According to PBEsol ΔSCF on r²SCAN+rVV10 geometries, a surface Ru atom (bonded to H and 9 Ru; 1.2 Å below the adsorbate-free surface's top heavy atom) beside reacted SiH2(NMe2)2 (split into C4H12N2Si (on O and Ru) and 2 × H (on Ru)) on Ru(0001), with a quarter layer of O in hcp hollows (2×2) (coverage 0.99 per nm²) (remark: its lab check passed, but had no case like this; other products may be lower) has a core-level Ru 3d5/2 binding energy (from the Fermi level, calibrated to one measured line) of 279.50 eV and a core-level Ru 3d5/2 binding-energy shift (relative to the substrate's own line) of -0.49 eV.
According to r²SCAN ΔSCF on r²SCAN+rVV10 geometries, a surface Ru atom (bonded to 6 Al and 4 Ru, and to 2 C of the adsorbate; 0.2 Å above the adsorbate-free surface's top heavy atom; one of 2 alike) beside reacted Mo(CO)6 (split into C5MoO5 (on Al and Ru) and CO (on Al and Ru)) on bare (110) face of RuAl (at a coverage of 1.00/nm²) (remark: its lab check passed, but had no case like this; its calibration, in a metal, may not carry over; other products may be lower) has a core-level Ru 3d5/2 binding energy (from the Fermi level, calibrated to one measured line) of 279.11 eV.